Computed values

Formula, Case, Theory, Remark, Thermochemical threshold at 0 K [eV]
electron-attachment-induced ligand dissociation of gaseous NiCl2(thf) into NiCl2⁻ and THF, thf: tetrahydrofuran, r2SCAN-D4//ωB97X-D3(BJ), not checked against measurements, -1.65
gas-phase dissociative electron attachment e⁻ + SiH(NEt2)2 → Si(NEt2)2 + H⁻, -, B2GP-PLYP-D3(BJ)//ωB97X-D3(BJ), not checked against measurements, 1.37
gas-phase dissociative electron attachment e⁻ + AlH(NMe2)2 → AlH(NMe2)⁻ + NMe2, -, PBE0-D3(BJ)//ωB97X-D3(BJ), not checked against measurements, 2.70
the gas-phase dissociative ionization e⁻ + In(EtCp)Me2 → InMe2 + EtCp⁺ + 2 e⁻, -, r2SCAN-D4//ωB97X-D3(BJ), not checked against measurements; a ground state's spin is unsure, 10.12
the gas-phase dissociative ionization e⁻ + CoF2Cl → CoFCl⁺ + F + 2 e⁻, -, CCSD(T)//ωB97X-D3(BJ), not checked against measurements, 13.84
EI fragmentation ClO + e⁻ → Cl⁺ + O + 2e⁻ in the gas phase, -, B2GP-PLYP-D3(BJ)//ωB97X-D3(BJ), not checked against measurements, 15.41
the gas-phase dissociative electron attachment e⁻ + OsO2F → OsOF + O⁻, -, PBE0-D3(BJ)//ωB97X-D3(BJ), not checked against measurements, 4.69
the gas-phase dissociative electron attachment e⁻ + AgCl(CNMe) → AgCl⁻ + CNMe, CNMe: methyl isocyanide, CCSD(T)//ωB97X-D3(BJ), not checked against measurements, 0.16